Computed values

dissociative attachment process e + GeF(OH)₂ → F⁻ + Ge(OH)₂ in the gas phase / r2SCAN-D4//ωB97X-D3(BJ) (remark: not checked against measurements) / thermochemical threshold energy at 0 K: 0.01 eV
amorphous form of Ga₂O₃, nearest metal to an H on metal at an O vacancy holding one H (charge -1; with two electrons trapped on metals) / r2SCAN meta-GGA (remark: such values missed their lab check; a learned potential made the glass; some sites include a lasting rearrangement of the glass; most sites are probably less stable than at charge +1) / size of the quadrupole coupling C_Q of ⁷¹Ga (mean over 10 sites where that is Ga): 24.2 MHz / size of the quadrupole coupling C_Q of ⁷¹Ga (lowest of 10 sites where that is Ga): 15.1 MHz / size of the quadrupole coupling C_Q of ⁷¹Ga (highest of 10 sites where that is Ga): 39.4 MHz / scatter (1σ) of the size of the quadrupole coupling C_Q of ⁷¹Ga (over 10 sites where that is Ga): 9.1 MHz / size of the quadrupole coupling C_Q of ⁷¹Ga (mean over the 3 sites where it's bonded to 3 O and 1 H): 19.7 MHz / size of the quadrupole coupling C_Q of ⁷¹Ga (mean over the 7 sites where it's bonded to 4 O and 1 H): 26.1 MHz
GaInO₄Zn (No. 10), Hg at the Ga position (Hg_{Ga}), cation-ordered structure, total magnetic moment 0 μB for q = +1 and 1 μB for q = 0 / HISS (remark: a lower electronic state was found; such values missed their lab check) / emission width at 0 K (electron capture at charge +1): 0.54 eV
Al2O3 on cation-terminated In0.5Ga0.5As(001), O atom (bonded to 3 Al at 1.74 to 1.87 Å; 5.4 Å into the amorphous Al2O3 from the interface) in a stack / HSE06 ΔSCF (remark: atoms' shifts narrowly missed their lab check; one small model of the interface; the alloy is an ordered stand-in) / core-level O 1s binding-energy shift (relative to the mean line inside the amorphous Al2O3): -0.49 eV
2H-MoS₂, interstitial H atom paired with O at the S position (Hᵢ–O_{S}), 2H polytype, at the measured lattice, charge +1, atom: Mo with 1 O at 2.17 Å and 5 S at 2.39 to 2.40 Å, 2.2 Å from the defect / r2SCAN ΔSCF (remark: such values missed their lab check, which had only other elements) / core-level Mo 3d binding-energy shift (relative to the perfect crystal): 0.64 eV / initial-state part of the Mo 3d shift (relative to the perfect crystal): 0.67 eV / final-state (screening) part of the Mo 3d shift (relative to the perfect crystal): -0.03 eV
Si(111), with one Cl on each top Si atom, recoil ejection of Cl from the surface, kick 25° from the outward normal at a random open azimuth to the Cl atom, which has 1 Cl-Si bond to the surface and is outermost, 1.15 nm² cell at 0 K, one trajectory after a recoil of 5.496 eV / r2SCAN molecular dynamics / kinetic energy of the Cl along the normal (at 11.62 fs): 3.37 eV / kinetic energy of the Cl along the normal (at 23.69 fs): 2.18 eV / kinetic energy of the Cl along the normal (at 41.23 fs): 1.21 eV / kinetic energy of the Cl along the normal (at 63.87 fs): 0.76 eV / kinetic energy of the Cl along the normal (at 89.97 fs): 0.65 eV / kinetic energy of the Cl along the normal (at 117.18 fs): 0.60 eV
amorphous Si₃N₄ with 4.3 NH₂ and 4.3 NH per 100 Å² of surface, reaction N-[C3H7Cl2Si]* + Ru(EtCp)2 → N-Ru(EtCp)* + [C3H7Cl2Si]EtCp (Ru(EtCp)2 = bis(ethylcyclopentadienyl)ruthenium) at a full inhibitor layer of trichloro(propyl)silane (bound by Si(nPr)Cl3 + H* → SiC3H7Cl2* + HCl; 2.6 per nm²), less one molecule per cell,, lateral cell area 1.16 nm², under 10 Pa of gas / transition-state theory on ωB97M-V//r2SCAN+rVV10 (remark: not checked against measurements; a spectator ligand has slipped on or left its metal; from a constrained structure, not a true saddle; its edge-sharing tetrahedra may be unusually reactive; one patch of a glass that a learned potential made; the separated products may be too high; the slab has a lower form; with estimated vibrations) / log10 of the net rate per site in s⁻¹, ignoring competing reactions (150 °C): -40.7 / log10 of the net rate per site in s⁻¹, ignoring competing reactions (250 °C): -33.2 / log10 of the net rate per site in s⁻¹, ignoring competing reactions (350 °C): -28.1
clean (0001) surface of cobalt, C atom (in CH3O2S; bonded to 3 H and S) of reacted MeSO3H (split into CH3O2S (on Co) and OH (on Co)), surface coverage 1.19 nm⁻² / r2SCAN on r2SCAN+rVV10 geometries (remark: other products may be lower) / Bader charge of C (ground state): -0.18 e / Bader charge of C (with the core hole, counting its charge): -1.14 e / adsorbate's gain of Bader electrons with the core hole (which overstates the charge transfer): 0.58
amorphous multicomponent oxide with In, Ga and Zn cations in a mole ratio of 2:1:3, In atom (with a share of the trapped electrons; neighbours O at 2.08, 2.20 and 2.32 Å; nearest metal Zn at 2.61 Å; 1.65 Å from the defect) at an O vacancy (charge 0; the missing O was bonded to 2 In and 2 Zn; nearest metals Zn at 1.6 Å, In at 1.7 Å, In at 2.4 Å, Zn at 2.4 Å and Zn at 3.7 Å) / HSE06 ΔSCF on r2SCAN geometries (remark: not checked against measurements; a learned potential made the glass) / core-level In 3d binding-energy shift (relative to its element's mean in the defect-free film): -0.85 eV
amorphous gallium zinc oxide with an atomic Ga:Zn ratio of 5:1, Ga atom (neighbours O at 1.86, 1.87, 1.91 and 1.91 Å; nearest metal Ga at 2.84 Å; 1.83 Å from the defect) at an O vacancy (charge +1; the missing O was bonded to 3 Ga; nearest metals Ga at 1.7 Å, Ga at 1.8 Å, Ga at 2.3 Å, Ga at 3.4 Å and Ga at 3.4 Å) / HSE06 on r2SCAN geometries (remark: not checked against measurements; a learned potential made the glass; this method's Ga and In couplings were 30 to 70% too small in two measured radicals; the isotropic part lacks core polarization; this form is never the stable one in HSE06) / isotropic ⁶⁹Ga hyperfine coupling: 332 MHz / principal ⁶⁹Ga hyperfine value (smallest in size): 302 MHz / principal ⁶⁹Ga hyperfine value (middle in size): 306 MHz / principal ⁶⁹Ga hyperfine value (largest in size): 389 MHz
substitutional Sc_Hf defect at the (010) 180° domain wall of Pca2_1 HfO₂, DW type: locally Pbca with tetragonal pattern inverted and no polar-layer offset, charge: -1, defect position in nonpolar parent cell: (0, 0, 0), DW area per defect: 53 Å² / HSE06 on r2SCAN+rVV10 geometries (remark: not checked against measurements; uncorrected for its images' field, which can attract the wall) / binding energy to the wall (positive if they attract): 0.021 eV / size of its energy difference between the two domains: 0.000 eV
polar orthorhombic (space group No. 29) Hf₀.₅Zr₀.₅O₂ co-substituted with La (6.25% of cation sites) and Ge (3.12% of cation sites) plus compensating O-site vacancies (1.56% of O sites), zero pressure, one Zr₁₅Hf₁₄La₂GeO₆₃ SQS / r2SCAN+rVV10 / mean static permittivity (at fixed strain): 24.0 / static permittivity along the long axis a (at fixed strain): 20.3 / static permittivity along b (at fixed strain): 25.9 / static permittivity along the polar axis c (at fixed strain): 25.9
atomic N adsorbed on W(110), with half a layer of O in threefold hollows (2×1), coverage 0.88 per nm² / r2SCAN+rVV10 (remark: not checked against measurements; a bond of the surface opens) / adsorption energy (negative if bound): -6.21 eV / adsorption energy (against half a free N2 molecule): -1.42 eV
(Zn, V)-codoped w-AlN with Zn on 8.33% and V on 4.17% of cation sites, stress-free, single Al₄₂Zn₄V₂N₄₈ special quasirandom structure, lowest-barrier path found without constraints for polarization reversal in 48 formula units / DFT (PBEsol) (remark: not checked against measurements) / switching barrier: 85.3 meV per formula unit
wurtzite GaN containing 8.33 at.% lanthanum relative to total cations, (0001)-oriented film at -3% biaxial strain, single Ga₄₄La₄N₄₈ special quasirandom structure / r2SCAN+rVV10 (remark: not checked against measurements) / electromechanical coupling kt²: 0.7 %
4H-CSi (No. 186), native Si interstitial (Siᵢ), M_tot = 1 μ_B at q = -1, M_tot = 0 μ_B at q = -2 / r2SCAN meta-GGA (remark: one charge is never the lowest (negative U); the carrier changes its orbital on the way; such barriers missed their lab check, and real ones can be far lower) / classical capture barrier from the configuration-coordinate curves (electron capture at charge -1): 0.06 eV / Marcus capture barrier (electron capture at charge -1): 0.06 eV / Marcus capture barrier (hole capture at charge -2): 2.33 eV
gaseous Sr(allyl)2, name: bis(allyl)strontium / PBE0-D3(BJ)//ωB97X-D3(BJ) (remark: not checked against measurements) / vertical ionization energy: 6.77 eV / adiabatic ionization energy: 6.42 eV / adiabatic electron affinity: 0.48 eV / anion vertical detachment energy: 0.70 eV
model structure 2 for the SiO₂-on-Si(001) system, added Cl atom (bonded to 1 Si at 2.10 Å; 0.7 Å into the amorphous SiO2 from the interface) at a regular Si-Si bond with added H and Cl (charge 0; 1.0 Å into the Si from the interface) in a stack / PBEsol ΔSCF on HSE06 geometries (remark: atoms' shifts narrowly missed their lab check; one small model of the interface) / core-level Cl 2p3/2 binding energy (from the valence band maximum of Si, calibrated to one measured line): 199.21 eV
GaN, In at the Ga position (In_{Ga}), uncharged / DFT (PBEsol) / on-site force constant of In (softest direction): 17.9 eV/Å² / on-site force constant of In (intermediate direction): 18.8 eV/Å² / on-site force constant of In (stiffest direction): 18.8 eV/Å²
gaseous GeF4 / PBE0-D3(BJ) / dipole moment: 0.00 D / HOMO energy: -12.75 eV / calculated HOMO-LUMO gap: 10.66 eV / zero-point energy: 25.7 kJ/mol / standard entropy at 298 K: 303 J/(mol K) / harmonic wavenumber of the strongest infrared band: 795 cm-1
Ag segregated to the coincidence interface between Cu(111) and Al-terminated wurtzite AlN(0001), area per solute 0.72 nm², supercell with 13:9 surface cells, rotation angle 13.9°, in-plane strains in AlN of -2.2% and -2.2% / RPBE (remark: the same calculation in r2SCAN missed its lab check; an idealized interface, with no sites tried inside the AlN; the conductor would break within itself first) / Rice-Wang change in the work of separation per solute atom (negative if embrittling) (solute on the Cu fracture surface): -0.23 eV
perovskite phase of CaZrO₃, (001) film at +3% biaxial strain, space group Cc, pseudocubic axes a ≤ b / DFT-LDA (remark: the same calculation in r2SCAN+rVV10 missed its lab check; r2SCAN+rVV10 missed a lab check of how strain shifts anatase's soft mode) / soft-mode frequency along a: 220 cm-1 / soft-mode frequency along b: 192 cm-1 / soft-mode frequency along c: 262 cm-1 / soft-mode share of the ionic permittivity along a: 0.12 / soft-mode share of the ionic permittivity along b: 0.10 / soft-mode share of the ionic permittivity along c: 0.22
cubic In₂O₃, native O interstitial paired with Ga at the In position (Oᵢ–Ga_{In}), charge +2, on the In site with 6 O at 2.13 to 2.23 Å, atom: O with 2 O at 1.45 to 1.46 Å and 1 Ga at 1.94 Å, part of the defect / PBEsol ΔSCF on r2SCAN geometries (remark: such values missed their lab check; less sure, as charge may have moved towards the hole) / core-level O 1s binding-energy shift (relative to the perfect crystal): 5.84 eV
the gas-phase dissociation CrO2F⁻ → CrO2 + F⁻ / ωB97M-V//ωB97X-D3(BJ) (remark: not checked against measurements; the double hybrid and the other functionals disagree) / dissociation energy at 0 K: 4.74 eV